Simulation summary

gas-phase ion-pair formation e⁻ + SiBr(OMe)3 → Si(OMe)3⁺ + Br⁻ + e⁻ | CCSD(T)//ωB97X-D3(BJ) (remark: not checked against measurements) | thermochemical threshold energy at 0 K 7.19 eV
gas-phase dissociative electron attachment e⁻ + La(SiMe3)Cl2 → LaCl2 + SiMe3⁻ | CCSD(T)//ωB97X-D3(BJ) (remark: not checked against measurements) | thermochemical threshold energy at 0 K 1.47 eV